Computed values

compound  system  method  remark  ground-state IAO charge of Si [e]
Si(111) with an overlayer of SiO$_2$  Si atom (bonded to 3 Si at 2.36 to 2.37 Å; 0.0 Å from the defect's centre; 0.4 Å into the Si from the interface) at a Si dangling bond (backed by three Si, a centre of the Pb family) (charge -1; 0.4 Å into the Si from the interface) in a stack  DFT-HSE06  one small model of the interface  -0.28